Calculated properties

1. cubic Cu3Ti [No. 221]: HSE magnetization M 0.59 Bohr magnetons per atom
2. tetragonal CoLi4 [No. 87]: HSE magnetization M 0.39 Bohr magnetons per atom
3. cubic FeInRh2 [No. 225]: BLYP magnetization M 1.04 Bohr magnetons per atom
4. cubic F3Mn [No. 221]: r2SCAN+SOC magnetization M 1.00 Bohr magnetons per atom